Relaxed structures from a DFT study of Ti substituting for Hf at the (011) twin boundary in monoclinic HfO2

They can include metastable forms and reference structures, such as a clean host or a free molecule. Learned potentials proposed many of the starting structures, and made any amorphous part.

A slab (Hf107O216Ti), relaxed in r2SCAN:
324
Lattice="9.3556 -7.3571 0 5.9847 7.3571 0 0 0 45.45" pbc="T T F"
O 8.635 -2.95 6.494
O 9.517 4.423 6.499
O 4.14 4.091 6.806
O 8.09 0.739 7.128
O 12.987 0.764 7.249
O 2.816 0.766 7.316
Hf 7.809 -4.604 7.351
Hf 8.756 2.708 7.361
Hf 8.108 -1.334 7.524
Ti 3.811 2.466 7.489
Hf 2.95 -1.358 7.554
Hf 13.07 -1.294 7.604
O 9.519 -5.399 7.743
O 11.373 -2.177 7.725
O 5.434 1.78 7.728
O 6.576 -2.635 7.776
O 10.513 2.076 7.808
O 7.429 4.678 7.763
O 4.205 -1.668 9.048
O 5.069 5.709 9.045
O 9.236 -1.68 9.114
O 2.899 2.817 9.145
Hf 1.275 1.352 9.237
O 7.131 -4.605 9.277
O 8.002 2.705 9.269
O 1.87 -0.679 9.401
O 6.99 -0.651 9.409
Hf 6.378 1.307 9.406
Hf 11.492 1.351 9.355
O 12.169 -0.623 9.483
Hf 11.009 -2.607 9.634
Hf 5.927 -2.653 9.678
Hf 6.768 4.699 9.662
O 9.921 -4.226 10.187
O 5.62 3.131 10.197
O 8.962 -6.569 10.342
O 10.782 3.14 10.285
O 4.662 0.786 10.354
O 9.801 0.778 10.36
Hf 3.446 -0.766 10.88
Hf 8.571 -0.765 10.905
Hf 13.732 -0.74 10.903
O 7.502 -2.726 11.141
O 12.607 -2.73 11.121
O 8.373 4.62 11.118
Hf 8.206 -4.758 11.211
Hf 3.904 2.611 11.22
Hf 9.047 2.596 11.233
O 2.365 1.143 11.297
O 7.474 1.122 11.344
O 12.628 1.147 11.347
O 10.268 -1.768 11.465
O 5.159 -1.742 11.472
O 6.034 5.569 11.48
O 9.384 -5.232 12.778
O 5.127 2.131 12.764
O 10.241 2.105 12.791
O 2.825 -0.811 12.913
O 7.939 -0.816 12.939
O 13.063 -0.816 12.929
Hf 6.369 -2.273 13.033
Hf 11.489 -2.267 13.02
Hf 7.247 5.082 13.037
O 7.042 -4.299 13.131
O 2.788 3.053 13.119
O 7.909 3.052 13.122
Hf 1.701 1.087 13.339
Hf 6.801 1.086 13.364
Hf 11.936 1.091 13.354
O 5.598 -0.465 13.845
O 10.72 -0.466 13.833
O 6.474 6.892 13.833
O 4.712 -2.837 14.126
O 9.833 -2.833 14.126
O 5.593 4.52 14.137
Hf 8.612 -4.384 14.588
Hf 4.361 2.972 14.585
Hf 9.482 2.964 14.592
O 3.265 1.01 14.807
O 8.374 1.013 14.819
O 13.497 1.013 14.818
Hf 3.93 -1.005 14.911
Hf 9.05 -1.005 14.906
Hf 14.161 -1.005 14.908
O 7.47 -2.459 14.998
O 12.584 -2.463 14.992
O 8.34 4.897 14.995
O 10.251 -5.493 15.164
O 6 1.869 15.171
O 11.121 1.866 15.176
O 5.154 -1.328 16.5
O 10.271 -1.325 16.5
O 6.029 6.033 16.501
O 7.978 -4.422 16.596
O 3.732 2.932 16.592
O 8.847 2.934 16.597
Hf 2.172 1.487 16.698
Hf 7.287 1.487 16.703
Hf 12.403 1.488 16.703
O 2.795 -0.567 16.802
O 7.91 -0.567 16.805
O 13.023 -0.569 16.803
Hf 6.808 -2.462 17.013
Hf 11.92 -2.463 17.01
Hf 7.676 4.895 17.014
O 5.598 -4.03 17.394
O 10.709 -4.031 17.388
O 6.467 3.327 17.39
O 10.064 -6.415 18.122
O 5.82 0.942 18.122
O 10.936 0.943 18.126
Hf 4.323 -0.641 18.363
Hf 9.438 -0.641 18.363
Hf 14.551 -0.641 18.362
O 8.352 -2.617 18.472
O 3.339 1.264 18.523
O 8.452 1.265 18.524
O 13.568 1.263 18.525
O 4.109 4.738 18.469
O 9.223 4.739 18.471
Hf 9.128 -4.585 18.605
Hf 4.884 2.772 18.605
Hf 9.999 2.773 18.607
O 5.959 -1.698 18.882
O 11.073 -1.701 18.881
O 6.83 5.657 18.882
O 5.4 -4.215 20.139
O 10.515 -4.215 20.136
O 6.272 3.142 20.136
O 7.898 -4.437 20.35
O 3.194 -0.721 20.26
O 8.308 -0.721 20.261
O 13.421 -0.722 20.26
Hf 2.19 1.277 20.291
Hf 7.303 1.277 20.293
Hf 12.416 1.277 20.292
Hf 7.097 -2.516 20.356
Hf 12.21 -2.517 20.356
O 3.656 2.92 20.35
O 8.769 2.92 20.35
Hf 7.968 4.841 20.357
O 9.665 -6.516 20.895
O 5.423 0.841 20.895
O 10.536 0.841 20.896
O 5.974 -1.736 21.796
O 11.087 -1.736 21.795
O 6.845 5.621 21.796
Hf 9.046 -4.781 22.148
O 8.351 -2.674 22.134
O 3.057 1.168 22.11
O 8.17 1.168 22.111
O 13.284 1.168 22.11
Hf 4.804 2.577 22.148
Hf 9.918 2.577 22.148
O 4.109 4.683 22.134
O 9.222 4.684 22.134
Hf 4.351 -0.647 22.339
Hf 9.464 -0.647 22.338
Hf 14.577 -0.648 22.338
O 5.66 -4.2 23
O 10.773 -4.2 22.999
O 6.531 3.157 22.999
O 9.583 -6.507 23.362
O 5.341 0.85 23.362
O 10.455 0.85 23.362
Hf 6.807 -2.565 23.649
Hf 11.92 -2.565 23.648
Hf 7.678 4.792 23.649
O 2.733 -0.639 23.885
O 7.846 -0.639 23.885
O 12.959 -0.639 23.885
O 7.943 -4.425 24.048
Hf 2.092 1.394 24.034
Hf 7.206 1.395 24.034
Hf 12.319 1.394 24.034
O 3.701 2.932 24.048
O 8.814 2.933 24.049
O 5.033 -1.672 24.157
O 10.146 -1.672 24.156
O 5.904 5.685 24.156
O 10.367 -5.213 25.594
O 6.125 2.144 25.594
O 11.239 2.144 25.595
O 7.438 -2.507 25.68
O 12.551 -2.507 25.68
Hf 3.925 -1.018 25.748
Hf 9.038 -1.018 25.748
Hf 14.152 -1.019 25.748
O 8.309 4.85 25.68
O 3.261 1.02 25.84
O 8.375 1.02 25.84
O 13.488 1.02 25.84
Hf 8.583 -4.373 26.105
Hf 4.34 2.984 26.105
Hf 9.454 2.984 26.105
O 4.619 -2.783 26.704
O 9.733 -2.783 26.704
O 0.546 -0.427 26.673
O 5.66 -0.427 26.673
O 10.773 -0.427 26.673
O 5.49 4.574 26.704
Hf 1.691 1.141 27.343
Hf 6.805 1.141 27.343
Hf 11.918 1.141 27.343
O 7.016 -4.271 27.601
Hf 6.376 -2.228 27.623
Hf 11.489 -2.228 27.623
O 2.774 3.087 27.601
O 7.887 3.087 27.601
Hf 7.247 5.129 27.623
O 2.827 -0.749 27.734
O 7.941 -0.749 27.734
O 13.054 -0.749 27.734
O 9.299 -5.301 27.901
O 5.057 2.056 27.901
O 10.17 2.056 27.901
O 5.214 -1.633 29.197
O 10.327 -1.633 29.197
O 6.085 5.724 29.197
O 2.333 1.178 29.372
O 7.446 1.178 29.372
O 12.56 1.178 29.372
Hf 8.149 -4.691 29.478
O 7.511 -2.649 29.519
O 12.624 -2.649 29.519
Hf 3.907 2.667 29.478
Hf 9.021 2.667 29.478
O 8.382 4.708 29.519
Hf 3.474 -0.712 29.775
Hf 8.588 -0.712 29.775
Hf 13.701 -0.712 29.775
O 8.88 -6.493 30.37
O 9.889 -4.124 30.403
O 4.637 0.864 30.37
O 9.751 0.864 30.37
O 5.646 3.233 30.403
O 10.76 3.233 30.403
Hf 5.936 -2.549 30.997
Hf 11.049 -2.549 30.997
Hf 6.807 4.808 30.997
O 1.897 -0.614 31.263
O 7.01 -0.614 31.263
O 12.124 -0.614 31.263
Hf 1.263 1.428 31.298
Hf 6.377 1.428 31.298
Hf 11.49 1.428 31.298
O 7.075 -4.44 31.418
O 2.832 2.917 31.418
O 7.946 2.917 31.418
O 4.203 -1.616 31.57
O 9.316 -1.616 31.57
O 5.074 5.741 31.57
O 9.438 -5.359 32.875
O 5.196 1.998 32.875
O 10.31 1.998 32.875
O 6.579 -2.522 33.04
O 11.692 -2.522 33.04
O 7.45 4.835 33.04
Hf 3.03 -1.04 33.159
Hf 8.144 -1.04 33.159
Hf 13.257 -1.04 33.159
O 2.396 1.008 33.18
O 7.509 1.008 33.18
O 12.623 1.008 33.18
Hf 7.72 -4.409 33.467
Hf 3.478 2.948 33.467
Hf 8.591 2.948 33.467
O 3.779 -2.842 34.033
O 8.892 -2.842 34.033
O 4.65 4.516 34.033
O 4.768 -0.476 34.078
O 9.881 -0.476 34.078
O 5.639 6.881 34.078
Hf 10.173 -6.271 34.632
Hf 5.931 1.086 34.632
Hf 11.044 1.086 34.632
O 6.134 -4.31 34.937
O 11.248 -4.31 34.937
O 7.005 3.047 34.937
Hf 5.534 -2.258 34.965
Hf 10.648 -2.258 34.965
Hf 6.405 5.099 34.965
O 1.961 -0.77 35.102
O 7.074 -0.77 35.102
O 12.188 -0.77 35.102
O 8.435 -5.332 35.271
O 4.193 2.025 35.271
O 9.306 2.025 35.271
O 4.336 -1.743 36.546
O 9.449 -1.743 36.546
O 5.207 5.614 36.546
O 1.423 1.143 36.681
O 6.536 1.143 36.681
O 11.649 1.143 36.681
Hf 7.24 -4.7 36.842
O 6.665 -2.684 36.85
O 11.778 -2.684 36.85
Hf 2.998 2.658 36.842
Hf 8.111 2.658 36.842
O 7.536 4.673 36.85
Hf 2.64 -0.849 37.335
Hf 7.753 -0.849 37.335
Hf 12.866 -0.849 37.335
O 8.928 -4.17 37.766
O 3.678 0.872 37.835
O 8.792 0.872 37.835
O 13.905 0.872 37.835
O 4.686 3.187 37.766
O 9.799 3.187 37.766
Hf 5.056 -2.565 38.3
Hf 10.169 -2.565 38.3
Hf 5.927 4.792 38.3
Hf 9.81 -5.986 38.364
Hf 5.567 1.371 38.364
Hf 10.681 1.371 38.364
O 0.95 -0.621 38.612
O 6.063 -0.621 38.612
O 11.176 -0.621 38.612
O 6.028 -4.476 38.766
O 11.142 -4.476 38.766
O 6.899 2.881 38.766
O 3.433 -1.722 38.945
O 8.547 -1.722 38.945
O 13.66 -1.722 38.945

A slab (Hf107O216Ti), relaxed in r2SCAN:
324
Lattice="9.3556 -7.3571 0 5.9847 7.3571 0 0 0 45.45" pbc="T T F"
O 8.645 -2.903 6.536
O 9.519 4.508 6.502
O 4.427 4.756 6.593
O 2.853 0.894 7.249
O 7.857 0.841 7.298
Hf 7.833 -4.582 7.388
O 12.969 0.743 7.433
Hf 3.59 2.846 7.411
Hf 8.715 2.816 7.375
Hf 2.951 -1.264 7.547
Hf 8.051 -1.294 7.568
Ti 13.175 -1.316 7.662
O 9.563 -5.327 7.776
O 6.57 -2.645 7.783
O 11.768 -2.634 7.812
O 10.439 2.057 7.766
O 5.354 2.201 7.789
O 7.464 4.73 7.787
O 4.212 -1.621 9.029
O 9.333 -1.635 9.037
O 5.046 5.729 9.049
O 7.126 -4.589 9.289
Hf 11.512 1.312 9.268
Hf 1.232 1.358 9.329
Hf 6.381 1.36 9.29
O 2.87 2.761 9.296
O 7.992 2.773 9.281
O 6.993 -0.656 9.402
O 1.879 -0.632 9.388
O 12.076 -0.693 9.474
Hf 5.907 -2.654 9.688
Hf 11.039 -2.636 9.705
Hf 6.771 4.716 9.68
O 10.768 3.132 10.23
O 9.885 -4.208 10.255
O 4.682 0.797 10.309
O 9.796 0.787 10.319
O 5.663 3.144 10.274
O 8.922 -6.564 10.358
Hf 3.461 -0.743 10.878
Hf 8.58 -0.743 10.882
Hf 13.676 -0.745 10.894
O 7.497 -2.715 11.133
O 8.376 4.647 11.115
Hf 8.161 -4.755 11.239
O 12.62 -2.732 11.154
Hf 3.934 2.592 11.238
Hf 9.051 2.594 11.21
O 2.368 1.124 11.328
O 7.475 1.126 11.309
O 12.588 1.131 11.323
O 10.261 -1.758 11.492
O 5.15 -1.746 11.473
O 6.031 5.616 11.47
O 9.367 -5.25 12.789
O 5.12 2.088 12.788
O 10.235 2.1 12.779
O 2.832 -0.811 12.924
O 7.946 -0.804 12.924
O 13.053 -0.809 12.932
Hf 6.373 -2.262 13.034
Hf 11.486 -2.272 13.045
Hf 7.244 5.09 13.026
O 7.031 -4.302 13.121
O 2.79 3.046 13.13
O 7.904 3.054 13.107
Hf 6.819 1.086 13.346
Hf 1.698 1.084 13.356
Hf 11.922 1.085 13.35
O 6.478 6.886 13.849
O 5.61 -0.467 13.85
O 10.72 -0.469 13.855
O 4.712 -2.837 14.117
O 9.827 -2.839 14.135
O 5.581 4.518 14.113
Hf 8.606 -4.393 14.592
Hf 4.368 2.963 14.593
Hf 9.476 2.966 14.583
O 3.264 1.008 14.821
O 8.38 1.013 14.816
O 13.49 1.011 14.817
Hf 3.93 -1.008 14.906
Hf 9.043 -1.006 14.911
Hf 14.157 -1.007 14.908
O 7.464 -2.463 14.992
O 12.582 -2.466 14.997
O 8.337 4.891 14.99
O 10.247 -5.492 15.175
O 6.013 1.871 15.168
O 11.121 1.875 15.169
O 5.15 -1.336 16.5
O 10.265 -1.333 16.504
O 6.022 6.021 16.5
O 7.974 -4.424 16.597
O 3.734 2.93 16.598
O 8.847 2.933 16.594
Hf 2.172 1.483 16.704
Hf 7.287 1.486 16.702
Hf 12.398 1.485 16.701
O 2.792 -0.573 16.804
O 7.906 -0.57 16.803
O 13.02 -0.57 16.804
Hf 6.804 -2.465 17.013
Hf 11.918 -2.465 17.015
Hf 7.677 4.891 17.012
O 5.597 -4.034 17.397
O 10.711 -4.034 17.397
O 6.468 3.323 17.396
O 10.059 -6.419 18.121
O 5.816 0.939 18.117
O 10.93 0.939 18.119
Hf 4.322 -0.645 18.362
Hf 9.436 -0.643 18.364
Hf 14.549 -0.645 18.362
O 8.35 -2.621 18.472
O 3.336 1.259 18.526
O 8.45 1.262 18.525
O 13.563 1.261 18.525
O 4.108 4.736 18.473
O 9.222 4.736 18.472
Hf 9.125 -4.588 18.608
Hf 4.884 2.768 18.608
Hf 9.997 2.769 18.607
O 5.958 -1.702 18.882
O 11.072 -1.701 18.884
O 6.829 5.654 18.881
O 5.396 -4.219 20.142
O 10.509 -4.219 20.142
O 6.268 3.139 20.141
O 3.194 -0.724 20.261
O 8.306 -0.723 20.261
O 13.421 -0.723 20.261
Hf 2.189 1.274 20.294
Hf 7.303 1.274 20.295
Hf 12.417 1.274 20.294
O 7.895 -4.439 20.35
Hf 7.097 -2.518 20.357
Hf 12.211 -2.518 20.358
O 3.653 2.918 20.351
O 8.766 2.918 20.351
Hf 7.968 4.839 20.357
O 9.664 -6.52 20.896
O 5.422 0.838 20.894
O 10.535 0.837 20.894
O 5.974 -1.737 21.797
O 11.088 -1.737 21.797
O 6.846 5.62 21.797
Hf 9.048 -4.781 22.147
O 8.352 -2.675 22.134
O 3.058 1.167 22.111
O 8.172 1.167 22.112
O 13.285 1.167 22.111
Hf 4.806 2.576 22.147
Hf 9.919 2.576 22.147
O 4.11 4.682 22.134
O 9.223 4.682 22.134
Hf 4.352 -0.649 22.34
Hf 9.465 -0.648 22.34
Hf 14.579 -0.648 22.34
O 5.661 -4.2 23
O 10.775 -4.201 23
O 6.532 3.156 23
O 9.585 -6.507 23.363
O 5.343 0.849 23.362
O 10.457 0.85 23.361
Hf 6.808 -2.565 23.649
Hf 11.922 -2.566 23.649
Hf 7.68 4.792 23.649
O 2.734 -0.64 23.886
O 7.848 -0.64 23.886
O 12.961 -0.64 23.886
O 7.944 -4.425 24.049
Hf 2.093 1.394 24.035
Hf 7.207 1.394 24.035
Hf 12.32 1.394 24.035
O 3.702 2.932 24.049
O 8.816 2.932 24.049
O 5.034 -1.673 24.157
O 10.148 -1.673 24.157
O 5.905 5.684 24.157
O 10.37 -5.211 25.595
O 6.127 2.145 25.595
O 11.241 2.145 25.595
O 7.44 -2.507 25.681
O 12.553 -2.507 25.681
Hf 3.926 -1.018 25.748
Hf 9.04 -1.018 25.748
Hf 14.153 -1.018 25.748
O 8.311 4.85 25.681
O 3.263 1.02 25.84
O 8.376 1.02 25.84
O 13.49 1.02 25.84
Hf 8.584 -4.372 26.105
Hf 4.342 2.985 26.105
Hf 9.456 2.985 26.105
O 4.621 -2.782 26.706
O 9.734 -2.782 26.706
O 0.549 -0.426 26.672
O 5.662 -0.426 26.672
O 10.776 -0.426 26.672
O 5.492 4.575 26.706
Hf 1.693 1.142 27.343
Hf 6.807 1.142 27.343
Hf 11.92 1.142 27.343
O 7.018 -4.27 27.601
Hf 6.378 -2.227 27.624
Hf 11.491 -2.227 27.624
O 2.776 3.088 27.601
O 7.889 3.088 27.601
Hf 7.249 5.13 27.624
O 2.829 -0.748 27.734
O 7.943 -0.748 27.734
O 13.056 -0.748 27.734
O 9.3 -5.302 27.901
O 5.058 2.056 27.901
O 10.172 2.056 27.901
O 5.217 -1.63 29.197
O 10.33 -1.63 29.197
O 6.088 5.728 29.197
O 2.335 1.18 29.372
O 7.449 1.18 29.372
O 12.562 1.18 29.372
Hf 8.152 -4.688 29.479
O 7.513 -2.647 29.518
O 12.627 -2.647 29.518
Hf 3.909 2.669 29.479
Hf 9.023 2.669 29.478
O 8.385 4.71 29.518
Hf 3.477 -0.71 29.775
Hf 8.59 -0.71 29.775
Hf 13.704 -0.71 29.775
O 8.881 -6.491 30.372
O 9.892 -4.122 30.401
O 4.639 0.867 30.372
O 9.753 0.867 30.372
O 5.65 3.235 30.401
O 10.763 3.235 30.401
Hf 5.938 -2.546 30.997
Hf 11.052 -2.546 30.997
Hf 6.81 4.811 30.997
O 1.899 -0.611 31.263
O 7.013 -0.611 31.263
O 12.126 -0.611 31.263
Hf 1.266 1.431 31.298
Hf 6.379 1.431 31.298
Hf 11.493 1.431 31.298
O 7.077 -4.436 31.418
O 2.835 2.921 31.418
O 7.949 2.921 31.418
O 4.205 -1.614 31.569
O 9.318 -1.614 31.569
O 5.076 5.743 31.569
O 9.442 -5.354 32.875
O 5.2 2.004 32.875
O 10.313 2.004 32.875
O 6.581 -2.519 33.039
O 11.695 -2.519 33.039
O 7.453 4.838 33.039
Hf 3.033 -1.036 33.158
Hf 8.146 -1.036 33.158
Hf 13.26 -1.036 33.158
O 2.399 1.012 33.179
O 7.512 1.012 33.179
O 12.626 1.012 33.179
Hf 7.723 -4.405 33.466
Hf 3.481 2.952 33.466
Hf 8.594 2.952 33.466
O 3.781 -2.837 34.034
O 8.894 -2.837 34.034
O 4.652 4.52 34.034
O 4.772 -0.472 34.075
O 9.885 -0.472 34.075
O 5.643 6.886 34.075
Hf 10.176 -6.267 34.632
Hf 5.934 1.09 34.632
Hf 11.047 1.09 34.632
O 6.137 -4.306 34.937
O 11.251 -4.306 34.937
O 7.008 3.051 34.937
Hf 5.537 -2.253 34.965
Hf 10.651 -2.253 34.965
Hf 6.409 5.104 34.965
O 1.964 -0.765 35.101
O 7.077 -0.765 35.101
O 12.191 -0.765 35.101
O 8.437 -5.329 35.27
O 4.195 2.028 35.27
O 9.309 2.028 35.27
O 4.34 -1.736 36.545
O 9.454 -1.736 36.545
O 5.211 5.622 36.545
O 1.426 1.147 36.68
O 6.54 1.147 36.68
O 11.653 1.147 36.68
Hf 7.244 -4.694 36.842
O 6.668 -2.679 36.849
O 11.782 -2.679 36.849
Hf 3.001 2.663 36.841
Hf 8.115 2.663 36.842
O 7.54 4.678 36.849
Hf 2.643 -0.843 37.334
Hf 7.756 -0.843 37.334
Hf 12.87 -0.843 37.334
O 8.933 -4.165 37.762
O 3.681 0.878 37.836
O 8.795 0.878 37.836
O 13.908 0.878 37.836
O 4.69 3.192 37.762
O 9.804 3.192 37.763
Hf 5.059 -2.56 38.299
Hf 10.173 -2.56 38.299
Hf 5.931 4.798 38.299
Hf 9.813 -5.98 38.364
Hf 5.571 1.377 38.364
Hf 10.684 1.377 38.364
O 0.953 -0.616 38.611
O 6.067 -0.616 38.611
O 11.18 -0.616 38.611
O 6.032 -4.47 38.766
O 11.145 -4.47 38.766
O 6.903 2.887 38.766
O 3.436 -1.718 38.944
O 8.55 -1.718 38.944
O 13.663 -1.718 38.944
